Computed values

With r2SCAN+U, we obtain for AlVO4 (P-1) a net magnetization of 0.00 μB per atom.

With r2SCAN meta-GGA, we obtain for Fe5Ga10Ge (P2/m) a net magnetization of 0.00 μB per atom.